Relaxed structures from a DFT study of Ga on Si's site near the interface of Si3N4 on the polar faces of Al0.25Ga0.75N

They can include metastable forms and reference structures, such as a clean host or a free molecule. Learned potentials proposed many of the starting structures, and made any amorphous part.

A periodic cell (Al40Ga111H42N292Si99, net moment 1 μB), relaxed in HSE06:
584
Lattice="11.0371 11.4701 0 -11.9201 11.4701 0 -0.3003 -0.2072 23.7841" pbc="T T T"
H -4.192 10.316 0.018
H 7.277 10.319 0.028
N 0.039 6.633 0.532
N -1.723 12.674 0.474
N 9.758 12.675 0.476
N -0.401 18.104 0.538
N -2.305 4.412 0.679
N -2.747 15.881 0.679
N 0.752 3.525 0.835
N 2.123 8.902 0.842
N -0.917 9.682 0.824
N -7.173 11.08 0.769
N 4.301 11.082 0.778
N -4.928 13.452 0.8
N 6.55 13.454 0.802
N -8.088 14.188 0.83
N 3.389 14.189 0.835
N 0.308 14.995 0.839
N -5.831 16.5 0.764
N 5.648 16.5 0.766
N 1.682 20.373 0.845
N -1.357 21.154 0.827
N -3.174 7.374 0.918
N -6.235 8.045 0.914
N 5.243 8.045 0.914
N -3.615 18.845 0.922
N 3.1 5.808 0.961
N -4.009 10.422 1.004
N 7.468 10.424 1.012
N -10.283 11.889 0.956
N 1.193 11.888 0.956
N 2.658 17.28 0.965
Ga -3.177 13.97 1.242
Ga 8.302 13.971 1.243
Ga -1.339 7.859 1.331
Al -2.228 10.97 1.315
Al 9.251 10.973 1.317
Ga -1.78 19.331 1.333
Al 0.406 1.682 1.356
Ga -0.526 4.874 1.393
Ga -3.645 5.575 1.442
Ga 1.787 7.053 1.371
Al 0.837 10.191 1.419
Ga -5.382 11.746 1.421
Ga 6.094 11.749 1.425
Ga -8.557 12.367 1.433
Ga 2.918 12.368 1.436
Al -0.037 13.15 1.355
Ga -6.233 14.664 1.394
Ga 5.245 14.665 1.397
Ga -0.969 16.345 1.394
Ga -4.087 17.046 1.44
Ga 1.347 18.525 1.375
Al 0.397 21.663 1.422
Ga 2.579 4.096 1.455
Al 4.763 6.271 1.451
Ga -4.491 8.633 1.543
Ga 6.987 8.633 1.545
Ga -7.578 9.333 1.493
Ga 3.899 9.332 1.494
Ga 2.136 15.568 1.458
Al 4.322 17.742 1.454
N -2.253 10.936 3.232
N 9.227 10.938 3.235
N -3.129 13.986 3.25
N 0.358 1.758 3.272
N -2.687 2.517 3.251
N -0.515 4.846 3.306
N -1.378 7.84 3.291
N 0.859 10.075 3.326
N -0.085 13.226 3.269
N -0.957 16.318 3.307
N -1.818 19.312 3.293
N 0.42 21.547 3.329
N 2.574 4.054 3.401
N -3.653 5.548 3.365
N -6.651 6.33 3.374
N 4.825 6.329 3.371
N 1.73 7.112 3.367
N -7.581 9.322 3.418
N 3.895 9.322 3.418
N -5.394 11.675 3.368
N 6.084 11.677 3.371
N -8.426 12.426 3.38
N 3.05 12.427 3.381
N -6.26 14.792 3.353
N 5.219 14.793 3.355
N 2.133 15.526 3.403
N -4.095 17.018 3.364
N 1.291 18.585 3.371
N -4.53 8.613 3.451
N 6.947 8.614 3.452
Ga -2.276 4.287 3.949
Al 3.039 5.829 3.914
Ga -0.934 9.646 3.927
Ga -10.233 11.918 3.914
Ga 1.244 11.916 3.912
Ga -1.823 12.711 3.936
Ga 9.656 12.714 3.939
Ga -4.924 13.483 3.922
Ga 6.556 13.485 3.925
Ga -2.719 15.757 3.946
Al 2.601 17.3 3.916
Ga -1.374 21.118 3.929
Ga 0.803 3.522 3.963
Ga -0.034 6.607 3.99
Ga -3.148 7.341 3.976
Al -6.263 8.079 4.013
Al 5.214 8.079 4.01
Al 2.136 8.852 3.993
Ga -4.026 10.434 3.967
Ga 7.452 10.437 3.966
Ga -7.134 11.144 4.033
Ga 4.342 11.144 4.03
Ga -8.018 14.226 3.985
Ga 3.462 14.226 3.986
Ga 0.362 14.99 3.959
Al -5.833 16.526 3.97
Al 5.647 16.526 3.973
Ga -0.475 18.079 3.989
Ga -3.59 18.812 3.974
Al 1.698 20.326 3.995
N 2.996 5.84 5.841
N 2.56 17.31 5.843
N -1.381 1.226 5.891
N 0.774 3.542 5.918
N -2.227 4.297 5.899
N -0.033 6.555 5.94
N -3.144 7.357 5.912
N -6.286 8.127 5.892
N 5.189 8.127 5.887
N 2.161 8.848 5.893
N -9.313 8.852 5.896
N -0.945 9.646 5.877
N -4.057 10.452 5.918
N 7.422 10.455 5.917
N -10.226 11.929 5.889
N 1.252 11.927 5.885
N -1.823 12.692 5.887
N -4.934 13.425 5.894
N 6.547 13.428 5.897
N -8.027 14.218 5.926
N 3.455 14.218 5.926
N 0.335 15.01 5.912
N -2.668 15.767 5.895
N -5.813 16.51 5.854
N 5.666 16.511 5.858
N -0.471 18.027 5.939
N -3.585 18.829 5.911
N -1.384 21.119 5.881
N -7.11 11.128 5.983
N 4.367 11.128 5.979
Ga -2.717 2.496 6.51
Ga 2.568 4.05 6.519
Al -0.496 4.798 6.522
Ga -3.605 5.555 6.496
Ga -6.703 6.317 6.512
Ga 4.77 6.317 6.504
Al 1.721 7.09 6.487
Ga -1.366 7.87 6.531
Ga -4.502 8.641 6.503
Ga 6.972 8.644 6.495
Al -7.583 9.363 6.521
Al 3.89 9.363 6.514
Ga -10.646 10.145 6.543
Ga 0.829 10.142 6.541
Ga -2.269 10.912 6.538
Ga 9.211 10.916 6.536
Al -5.373 11.681 6.528
Al 6.103 11.683 6.524
Ga -0.057 13.203 6.547
Ga -3.159 13.962 6.502
Ga -6.253 14.725 6.525
Ga 5.227 14.727 6.53
Ga 2.129 15.518 6.514
Al -0.935 16.266 6.51
Ga -4.048 17.025 6.49
Al 1.285 18.562 6.482
Ga -1.807 19.341 6.528
Ga 0.385 1.736 6.554
Ga -8.467 12.433 6.561
Ga 3.01 12.432 6.558
N -0.488 4.784 8.418
N -3.651 5.548 8.432
N 1.724 7.089 8.377
N -4.533 8.622 8.447
N 6.939 8.626 8.437
N -7.555 9.326 8.412
N 3.913 9.328 8.401
N -5.383 11.682 8.432
N 6.09 11.686 8.426
N -3.163 13.962 8.442
N -0.921 16.251 8.402
N -4.092 17.019 8.427
N 1.294 18.562 8.372
N 0.417 1.696 8.525
N -2.722 2.497 8.452
N 2.611 4.004 8.48
N -6.649 6.311 8.472
N 4.822 6.309 8.459
N -1.375 7.903 8.472
N -10.631 10.186 8.519
N 0.84 10.184 8.511
N -2.27 10.907 8.489
N 9.212 10.912 8.488
N -8.497 12.467 8.523
N 2.978 12.467 8.519
N -0.026 13.164 8.516
N -6.29 14.747 8.482
N 5.19 14.75 8.488
N 2.173 15.472 8.474
N -1.813 19.374 8.474
Ga -2.28 4.304 9.028
Ga -0.04 6.596 9.024
Ga -3.166 7.353 9.015
Al -6.255 8.084 9.027
Al 5.211 8.085 9.01
Ga -2.714 15.768 9.003
Al -5.82 16.499 9.035
Ga -0.468 18.059 8.999
Ga -3.616 18.831 9.001
Ga -1.392 1.233 9.105
Ga 0.844 3.512 9.13
Al -5.371 5.027 9.05
Ga 3.021 5.812 9.089
Ga -9.321 8.852 9.105
Ga 2.148 8.852 9.103
Ga -4.053 10.404 9.082
Ga 7.421 10.41 9.07
Ga -7.167 11.131 9.061
Ga 4.307 11.129 9.057
Ga -1.832 12.697 9.098
Ga -4.939 13.466 9.085
Ga 6.537 13.464 9.089
Al -8.023 14.225 9.099
Al 3.457 14.221 9.099
Ga 0.408 14.974 9.117
Ga 2.586 17.277 9.084
Ga -0.922 9.686 9.186
Al -10.202 11.92 9.163
Al 1.273 11.915 9.158
Ga -1.361 21.164 9.177
N -5.35 4.993 10.945
N -0.021 6.631 10.947
N -3.139 7.372 10.923
N -6.267 8.079 10.915
N 5.185 8.08 10.887
N -2.705 15.764 10.921
N -5.8 16.467 10.925
N -0.436 18.092 10.923
N -3.588 18.859 10.914
N -1.411 1.288 11.049
N -2.284 4.304 10.952
N 2.965 5.839 11.037
N -4.051 10.405 11.047
N 7.424 10.419 11.023
N -7.212 11.044 11.002
N 4.258 11.039 10.996
N -1.849 12.751 11.04
N -8.017 14.231 11
N 3.462 14.225 10.999
N 2.531 17.299 11.031
N 0.822 3.49 11.128
N -9.298 8.799 11.078
N 2.161 8.801 11.069
N -10.234 11.914 11.087
N 1.237 11.91 11.076
N -4.879 13.449 11.057
N 6.594 13.445 11.059
N 0.388 14.952 11.114
N -0.929 9.743 11.204
N -1.365 21.215 11.214
Ga -0.511 4.856 11.526
Ga 6.948 8.609 11.547
Ga -0.937 16.318 11.498
Ga -4.05 17.071 11.52
Ga -1.809 19.346 11.514
Al 0.352 1.702 11.645
Al -2.696 2.571 11.576
Ga -3.617 5.611 11.582
Ga -6.692 6.265 11.558
Ga 4.787 6.276 11.556
Ga -1.384 7.889 11.601
Ga -4.495 8.588 11.563
Al -7.547 9.262 11.598
Al 3.909 9.257 11.589
Ga -5.454 11.637 11.591
Ga 6.013 11.632 11.59
Al -0.087 13.167 11.637
Al -3.124 14.037 11.563
Ga -6.249 14.7 11.623
Ga 5.226 14.691 11.629
Al 1.664 7.066 11.675
Ga -2.348 11.017 11.749
Ga 9.115 11.024 11.744
Ga -8.445 12.434 11.701
Ga 3.023 12.425 11.7
Al 1.246 18.53 11.667
Ga 2.607 4.057 11.782
Ga 2.168 15.515 11.779
Ga -10.531 10.113 11.861
Ga 0.93 10.111 11.863
H 0.237 1.498 13.223
H -0.198 12.973 13.218
H -8.223 12.585 13.284
H 3.21 12.573 13.279
N -2.539 2.931 13.383
N 6.823 8.452 13.416
N -5.824 11.499 13.425
N 5.634 11.504 13.422
N -2.933 14.385 13.369
N -1.07 16.634 13.441
N -3.813 17.166 13.392
N -1.819 19.17 13.414
N -0.689 5.188 13.453
N -3.406 5.756 13.499
N -6.475 6.102 13.457
N 5.025 6.128 13.458
N 1.374 7.148 13.548
N -1.498 7.802 13.493
N -4.502 8.268 13.45
N 3.987 8.698 13.549
N -7.411 8.696 13.556
N 1.015 18.594 13.556
N 2.957 4.293 13.659
N -6.343 14.62 13.729
N 5.127 14.608 13.738
N 2.503 15.743 13.661
N -9.921 9.809 13.821
N 1.526 9.828 13.816
N -2.896 11.462 13.809
N 8.569 11.453 13.802
H -0.023 4.525 13.877
Si -2.331 4.551 13.93
H -7.194 9.629 13.941
H 4.195 9.636 13.926
H -5.373 14.873 13.941
H 6.097 14.866 13.947
H -0.419 15.944 13.852
Si -2.732 16.008 13.896
Si -3.09 7.399 14.008
Si -5.989 7.61 14.044
Si 5.438 7.675 14.035
Ga -3.614 18.935 14.043
Si -0.228 6.829 14.114
Si -0.553 18.223 14.148
Si -7.364 16.146 14.214
Si 4.104 16.12 14.218
H 0.461 2.647 14.309
Si 2.346 8.35 14.318
H 0.019 14.098 14.328
Si 1.967 19.818 14.321
H -2.162 10.966 14.364
H 9.303 10.965 14.359
Si -4.522 11.195 14.487
Si 6.935 11.155 14.475
Si -6.301 12.832 14.456
Si 5.184 12.827 14.469
Si -3.062 13.182 14.562
Si 8.396 13.177 14.564
N 0.562 3.389 15.01
N 0.118 14.848 15.022
Si 2.18 3.914 15.124
Si -10.568 10.602 15.121
Si 0.878 10.609 15.116
N 6.825 12.845 15.149
N -4.647 12.864 15.143
Si 1.735 15.371 15.132
N -10.388 12.276 15.377
N 1.081 12.278 15.392
N -0.821 10.665 15.545
N -1.232 22.108 15.549
N -2.274 4.306 15.597
N -2.698 15.805 15.57
N -3.019 7.854 15.714
N -8.546 14.22 15.704
N 2.926 14.218 15.716
N -1.372 1.83 15.756
N -5.789 7.657 15.755
N 5.689 7.684 15.753
N -4.892 10.184 15.787
N 6.57 10.206 15.819
N -7.254 11.952 15.77
N 4.218 11.96 15.779
N -1.824 13.314 15.78
N -3.419 19.463 15.83
N -0.395 6.786 15.867
N -7.22 16.319 15.947
N -0.814 18.262 15.881
Si -0.858 3.452 16.023
N -8.665 8.051 16.014
N 2.798 8.055 16.009
Si -1.304 14.934 16.03
N 4.252 16.312 15.95
Si -0.093 0.804 16.135
Si -8.892 12.66 16.143
Si 2.582 12.656 16.149
H -2.434 5.098 16.202
Si -0.54 12.287 16.152
H -2.864 16.608 16.16
N 1.945 5.259 16.255
Si -4.444 8.595 16.291
Si 7.03 8.627 16.333
N 1.497 16.724 16.258
Si 4.37 7.95 16.746
Si -1.678 7.582 16.75
Si -7.1 7.934 16.753
N -10.169 10.042 16.76
N 1.268 10.022 16.751
Si -6.206 10.875 16.779
Si 5.261 10.887 16.795
Si -7.386 14.827 16.84
Si 4.089 14.822 16.849
Si -2.095 19.086 16.788
H -5.504 13.538 16.926
H 5.973 13.538 16.944
Si 0.487 5.751 17.006
Si 0.049 17.215 17.03
Si 3.439 5.41 17.057
Si 2.993 16.872 17.059
Si -0.378 10.205 17.159
Si -0.781 21.679 17.175
Si 2.499 9.169 17.448
N -7.227 9.581 17.384
N 4.224 9.595 17.382
N -0.414 4.213 17.466
Si -8.957 9.168 17.46
N -0.861 15.686 17.476
N -6.231 13.842 17.578
N 5.244 13.844 17.593
H -4.671 6.056 17.701
H -5.092 17.547 17.697
N -1.19 8.918 17.793
N -9.326 12.841 17.787
N 2.148 12.834 17.794
N -1.554 20.389 17.841
N -0.136 0.326 17.867
N -2.08 6.432 17.945
N -0.589 11.791 17.873
N 4.051 6.72 17.954
N -4.398 8.777 18.006
N 7.038 8.794 18.044
N -5.076 11.602 18.033
N -2.497 17.914 17.965
N 3.609 18.179 17.957
N 3.498 4.019 18.059
N 6.398 11.61 18.058
N 3.05 15.486 18.067
H -9.879 12.103 18.194
H 1.586 12.1 18.197
N 0.599 6.751 18.438
H -3.177 13.622 18.531
H 8.293 13.617 18.542
N 0.175 18.208 18.46
Si -3.55 5.998 18.654
Si -4.113 10.37 18.732
Si -3.978 17.487 18.657
Si 7.357 10.377 18.759
Si -9.244 14.214 18.795
Si 2.234 14.207 18.802
Si -1.419 3.895 18.904
Si -1.863 15.371 18.917
N -1.83 2.215 18.978
Si -6.017 12.764 19.009
Si 5.455 12.764 19.027
N -2.274 13.689 18.99
N -3.125 4.435 19.204
Si -0.913 6.518 19.228
N -9.37 8.854 19.195
N 2.101 8.853 19.189
N -3.565 15.917 19.203
Si -1.114 0.692 19.28
Si -1.56 12.163 19.285
Si -1.342 17.993 19.253
N -2.505 10.679 19.359
N 8.979 10.679 19.364
Si -1.375 9.303 19.493
Si -1.798 20.781 19.52
Si -4.978 8.133 19.569
Si 6.494 8.139 19.594
Si 4.269 6.294 19.675
Si 3.834 17.755 19.678
N 1.305 3.039 19.825
Si 1.598 7.272 19.786
N -6.938 11.416 19.812
N 4.535 11.411 19.826
N 0.865 14.508 19.834
Si 1.171 18.74 19.801
N -0.547 4.983 19.931
N -0.985 16.45 19.946
N -8.101 13.775 19.976
N 3.381 13.768 19.979
N -6.499 16.39 20.031
N 4.983 16.383 20.034
N 2.559 5.869 20.125
N -3.983 6.868 20.102
N -6.584 7.934 20.122
N 4.887 7.935 20.14
N 2.13 17.337 20.141
N -4.42 18.346 20.112
N -1.584 7.778 20.172
N -4.84 9.761 20.171
N 6.637 9.767 20.201
N -5.522 13.97 20.223
N 5.956 13.964 20.239
N -2.017 19.255 20.195
Si -4.375 4.063 20.301
Si -4.817 15.541 20.294
N -0.031 9.895 20.445
Si -9.756 10.073 20.436
Si 1.715 10.069 20.429
N -9.778 11.799 20.358
N 1.694 11.796 20.364
Si 1.126 4.666 20.467
Si 0.689 16.134 20.478
N -0.461 21.369 20.482
Si 4.453 14.845 20.62
Si -7.025 14.85 20.612
Si -6.692 9.75 20.654
Si 4.78 9.75 20.669
Si -8.146 12.214 20.652
Si 3.326 12.208 20.663
Si 1.131 1.609 20.905
Si 0.685 13.076 20.911
N -0.488 0.946 21.001
H -0.389 10.708 20.96
N -0.933 12.412 21.004
H -0.813 22.185 20.993
Si -2.788 7.378 21.321
Si -3.229 18.853 21.334
N 0.693 7.367 21.4
H 0.147 8.226 21.351
N 0.261 18.834 21.41
H -0.278 19.698 21.365
N -8.334 9.896 21.523
N 3.134 9.896 21.529
Si -4.215 10.098 21.768
Si 7.259 10.098 21.791
N -4.133 4.332 22.039
N -3.546 11.751 22.021
N 7.933 11.753 22.031
N -4.574 15.802 22.035
N 0.772 4.833 22.181
N -1.936 6.033 22.214
N -3.279 8.747 22.176
N 8.197 8.747 22.196
N 0.334 16.302 22.191
N -2.375 17.503 22.221
N -5.944 10.157 22.255
N 5.525 10.155 22.275
H -4.352 12.299 22.339
H 7.129 12.305 22.344
N -7.851 12.418 22.331
N 3.621 12.418 22.339
N -7.414 15.121 22.268
N 4.061 15.121 22.273
Si -1.666 1.26 22.381
N 1.668 2.303 22.394
N -1.372 3.039 22.385
H -6.019 6.145 22.398
H 5.463 6.146 22.397
Si -2.11 12.729 22.38
N 1.223 13.771 22.4
N -1.814 14.508 22.386
Si -0.17 6.242 22.492
Si -0.609 17.711 22.5
Si -2.523 4.41 22.691
Si -2.964 15.879 22.691
Si -7.424 10.836 22.804
Si 4.044 10.835 22.814
Si -6.158 16.226 22.792
Si 5.319 16.226 22.795
Si 0.368 3.353 22.895
Si -8.499 13.889 22.893
Si 2.976 13.889 22.899
Si -0.076 14.822 22.9
H 1.892 8.683 23.607
H -1.265 9.457 23.586
H 1.45 20.153 23.609
H -1.707 20.928 23.589
H -3.528 7.329 23.693
H -6.505 7.888 23.679
H 4.974 7.891 23.679
H -3.969 18.806 23.697
